Simulation summary

PBE+rVV10L predicts that CdZrO2Br2 in P4mm (at the lattice parameters of PbZrO2Br2) has an average electron effective mass of 0.46 m_0.